Simulation summary

YAl3 (Fm-3m) by DFT-PBE → calculated density 3.516 g cm⁻³, nearest-neighbor distance averaged over all atoms 2.965 Å, a-axis lattice constant 6.846 Å, ⟨d_NN⟩ (Al site, 8-fold coordination) 2.965 Å [lab value: YAl3 (hexagonal, high-temperature): density 3.6 g/cm³]
TiIn (R-3m) by MACE-MPA-0 (machine-learned potential) → V/N 19.9 A^3/atom
Ru2RhNiAl4 (R-3m), -3% uniaxial strain along [0001] by DFT-PBEsol → DOS near E_F (about ±0.2 eV) 0.190 states/eV per atom
TiSiO4 (Pmma), +2.25% biaxial strain in the (001) plane by DFT-HSE06 → calculated smallest valence-to-conduction band gap at the same k-point 4.866 eV
ordered Ga0.5Al0.5As0.5Sb0.5 (P3m1) by DFT-r2SCAN → c33 137.1 GPa, c44 31.34 GPa, Hill-averaged Poisson ratio 0.246, Vickers hardness predicted by an empirical model 5.888 GPa, longitudinal wave velocity of the polycrystalline aggregate 4.952 km s⁻¹, transverse elastic wave velocity in the polycrystal 2.876 km s⁻¹
Sr2ScNbO6 (P4/mmm) by DFT-PBEsol → V/N 13.2 A^3/atom
Sn4GeSi7 (Pm), -1% biaxial strain in the (001) plane by DFT-PBEsol → a-axis lattice constant 7.061 Å, lattice parameter b 4.084 Å, c 10.05 Å, calculated density 4.261 g cm⁻³, nearest-neighbor distance averaged over all atoms 2.418 Å, shortest Ge–neighbor distance in the first coordination shell 2.413 Å
pyrochlore Lu2Mn2O7 by DFT-PBEsol → Hill-averaged Poisson ratio 0.271, longitudinal wave velocity of the polycrystalline aggregate 6.776 km s⁻¹, transverse elastic wave velocity in the polycrystal 3.796 km s⁻¹, Debye temperature derived from elastic moduli 573.4 K
ordered CdS0.5Se0.5 (R3m), +3% biaxial strain in the (0001) plane, other dimensions held by HSE06@PBE → calculated E_g 1.45 eV
Ge7C (P-43m) by DFT-PBEsol → bulk modulus B 75 GPa
ordered ScIn0.5Al0.5O3 (R3), +2% biaxial strain in the (0001) plane by SevenNet-0 (machine-learned potential) → E(ε) − E(0) 9.770 meV per atom, mean in-plane stress σ_∥ (positive = tensile) 6.829 GPa
TiBiFe2O6 (R3) by DFT-r2SCAN (remark: not the ground state; doubtful: it includes the strain energy of another functional's geometry) → heat of formation -1.96 eV/atom
Ga2NAs (P-4m2) by DFT-PBEsol (remark: without LO-TO splitting) → highest Γ-point phonon frequency 459 cm⁻¹
HfVTi2Si4 (Pmm2) by TPSS → DOS near E_F (about ±0.2 eV) 0.533 states/eV per atom
ordered In0.5Ga0.25Al0.25N (I-4) by DFT-r2SCAN → directional harmonic mean hole mass ⟨1/m_h*⟩⁻¹ 0.409 m₀
Ta3SnS6 (P6_3/mcm) by DFT-PBEsol → a-axis lattice constant 5.729 Å, c 14.49 Å, calculated density 6.884 g cm⁻³, nearest-neighbor distance averaged over all atoms 2.496 Å, shortest S–neighbor distance in the first coordination shell 2.458 Å, maximum first-shell bond length around sulfur 2.474 Å